DFT results

Crystal  Space group  Case  Theory  Result
Ta6Co16Si7  Fm-3m  -  r²SCAN  average frequency weighted by the Ta partial VDOS 120 cm^-1; average frequency weighted by the Co partial VDOS 243 cm^-1; average frequency weighted by the Si partial VDOS 361 cm^-1
orthorhombic La3SiN4F  Pnma, #62  -  r²SCAN  root-mean-square displacement of lanthanum atoms along a at 298 K 0.072 Å; √⟨u_b²⟩ of La at 298 K 0.068 Å; root-mean-square displacement of lanthanum along the c axis at 298 K 0.075 Å; root-mean-square displacement of silicon atoms along a at 298 K 0.061 Å; √⟨u_b²⟩ of Si at 298 K 0.058 Å; root-mean-square displacement of silicon along the c axis at 298 K 0.061 Å
Ba2Mg2B2TeO10  Cmce  -  r²SCAN  strongest infrared line wavenumber 1193 cm^-1; IR intensity of the most intense mode 2740 km/mol; sum of IR intensities 11739 km/mol; maximum polar-mode LO frequency ωLO 1405 cm^-1
tetragonal ordered PbZr0.25Ti0.75O3  I4mm, #107  -  r²SCAN  root-mean-square displacement of lead along the c axis at 298 K 0.088 Å; square root of the mean-square displacement (MSD) of Pb along an axis normal to c at 298 K 0.103 Å; root-mean-square displacement of zirconium along the c axis at 298 K 0.080 Å; square root of the mean-square displacement (MSD) of Zr along an axis normal to c at 298 K 0.060 Å; root-mean-square displacement of titanium along the c axis at 298 K 0.078 Å; square root of the mean-square displacement (MSD) of Ti along an axis normal to c at 298 K 0.068 Å
monoclinic CaMnTi(PO4)3  Cc, #9  -  r²SCAN+U  F_vib(50 K) 90 meV per atom; F_vib(100 K) 89 meV per atom; F_vib(200 K) 81 meV per atom; F_vib(298 K) 67 meV per atom; F_vib(600 K) -8 meV per atom; F_vib(1000 K) -159 meV per atom
orthorhombic CuAl  Pnma, #62  -  r²SCAN  per cent change in a-axis length for a unit-cell volume change of 1 per cent 0.74; relative change in lattice constant b (%) for a volume expansion of 1% 0.08; Δc/c (%) per 1% ΔV/V 0.18
rhombohedral ordered Hg0.5Cd0.5S  R3m, #160  at 300 K  r²SCAN+rVV10  lattice thermal conductivity κL of an individual 100 nm crystallite along the a axis 1.3 W/(m K); b-axis lattice thermal conductivity of a single 100 nm grain 1.3 W/(m K); lattice contribution to the thermal conductivity along c within one grain of size 100 nm 0.65 W/(m K)
orthorhombic PtSnS  Pca2_1, #29  at 300 K  r²SCAN  lattice thermal conductivity κL in the a direction 13 W/(m K); lattice thermal conductivity along the b axis 11 W/(m K); phonon thermal conductivity parallel to c 15 W/(m K)